Computed values

Rh$_{7}$Ir$_{4}$Pt intermetallic in #2 by r²SCAN → Rh 4d electron count per atom (filled states) 8.1, Rh 4d-band center vs. E$_{F}$ (occupied states) -3.22 eV, Ir 5d electron count per atom (filled states) 7.8, Ir 5d-band center vs. E$_{F}$ (occupied states) -3.77 eV, Pt 5d electron count per atom (filled states) 8.8, Pt 5d-band center vs. E$_{F}$ (occupied states) -4.08 eV
SrPtN in P4/mmm by r²SCAN → Pt 5d electron count per atom (filled states) 8.6, Pt 5d-band center vs. E$_{F}$ (occupied states) -3.94 eV, N 2p electron count per atom (filled states) 4.4, N 2p-band center vs. E$_{F}$ (occupied states) -4.68 eV
Zr$_{3}$RhPt$_{2}$Al$_{3}$ intermetallic in #189 by r²SCAN → Al 3p electron count per atom (filled states) 2.3, Al 3p-band center vs. E$_{F}$ (occupied states) -3.07 eV
manganese hafnium titanium oxide (MnHfTiO$_{6}$) in #102 by r2SCAN+U → O 2p electron count per atom (filled states) 4.9, barycentre of the filled part of the O 2p band referenced to the valence band edge E$_{v}$ -2.86 eV
nickel platinum germanide (Ni$_{2}$PtGe) in #63 by r²SCAN → Ni 3d electron count per atom (filled states) 8.9, Ni 3d-band center vs. E$_{F}$ (occupied states) -1.73 eV, Pt 5d electron count per atom (filled states) 9.1, Pt 5d-band center vs. E$_{F}$ (occupied states) -3.45 eV, Ge 4s electron count per atom (filled states) 1.4, Ge 4s-band center vs. E$_{F}$ (occupied states) -10.28 eV
GeInNbO$_{6}$ in #102 by r²SCAN → In 5s electron count per atom (filled states) 0.5, barycentre of the filled part of the In 5s band referenced to the valence band edge E$_{v}$ -5.48 eV, In 5p electron count per atom (filled states) 0.7, barycentre of the filled part of the In 5p band referenced to the valence band edge E$_{v}$ -3.77 eV, Ge 4s electron count per atom (filled states) 0.6, barycentre of the filled part of the Ge 4s band referenced to the valence band edge E$_{v}$ -7.88 eV
strontium europium aluminum oxide (SrEuAl$_{3}$O$_{7}$) in #35 by r²SCAN → O 2p electron count per atom (filled states) 5.2, barycentre of the filled part of the O 2p band referenced to the valence band edge E$_{v}$ -1.98 eV
La2Pd4InSn in P-3m1 by r²SCAN → In 5s electron count per atom (filled states) 1.2, In 5s-band center vs. E$_{F}$ (occupied states) -5.98 eV, In 5p electron count per atom (filled states) 2.0, In 5p-band center vs. E$_{F}$ (occupied states) -2.60 eV, Sn 5s electron count per atom (filled states) 1.4, Sn 5s-band center vs. E$_{F}$ (occupied states) -7.79 eV
SrLaPd$_{4}$In$_{2}$ intermetallic in #187 by r²SCAN → In 5s electron count per atom (filled states) 1.3, In 5s-band center vs. E$_{F}$ (occupied states) -5.90 eV, In 5p electron count per atom (filled states) 2.1, In 5p-band center vs. E$_{F}$ (occupied states) -2.56 eV
cesium gallium chromium oxide (CsGaCr$_{2}$O$_{8}$) in #12 by r²SCAN → Cs 5p electron count per atom (filled states) 5.9, barycentre of the filled part of the Cs 5p band referenced to the valence band edge E$_{v}$ -5.50 eV, Ga 4s electron count per atom (filled states) 0.4, barycentre of the filled part of the Ga 4s band referenced to the valence band edge E$_{v}$ -6.30 eV, Ga 4p electron count per atom (filled states) 0.7, barycentre of the filled part of the Ga 4p band referenced to the valence band edge E$_{v}$ -4.33 eV
Ni$_{4}$PdPt$_{4}$ intermetallic in #139 by r²SCAN → Ni 3d electron count per atom (filled states) 8.7, Ni 3d-band center vs. E$_{F}$ (occupied states) -2.14 eV, Pd 4d electron count per atom (filled states) 9.3, Pd 4d-band center vs. E$_{F}$ (occupied states) -3.34 eV, Pt 5d electron count per atom (filled states) 9.0, Pt 5d-band center vs. E$_{F}$ (occupied states) -3.57 eV
LaOPZn in #129 by r²SCAN → P 3p electron count per atom (filled states) 4.5, barycentre of the filled part of the P 3p band referenced to the valence band edge E$_{v}$ -2.48 eV, O 2p electron count per atom (filled states) 4.7, barycentre of the filled part of the O 2p band referenced to the valence band edge E$_{v}$ -3.46 eV